HSE06-D3(BJ)//r2SCAN+rVV10 with a CCSD(T) cluster correction predicts that the reaction GeH4(g) + Cl* → GeH3* + HCl(g) (exchange with a surface group; the two bonds swap partners) at a surface Si atom on (111)-oriented Si surface capped with Cl atoms (1.15 nm² cell) (remark: not checked against measurements) has a binding energy of the reactant to the surface (negative if bound) of -0.16 eV, a net energy change from isolated reactants to isolated products of 0.45 eV, a reaction energy ΔEr before product desorption, referenced to the separated reactants of 0.28 eV and an E_des of the gas-phase product of 0.17 eV.
HSE06-D3(BJ)//r2SCAN+rVV10 with a ωB97M-V cluster correction predicts that the etch step (*Si)SiCl3 + HCl(g) → *SiH + SiCl4(g) (HCl breaking the last Si-Si back bond; once the site has reacted with 2 Cl2) on Cl-terminated Si₀.₅Ge₀.₅(100)-(2×1) surface with one Cl per dimer atom (1.22 nm² cell) (remark: not checked against measurements; includes the strain of a crowded layer; one random arrangement of the alloy) has an adsorption energy E_ads prior to reaction, with negative values for exothermic adsorption of -0.20 eV.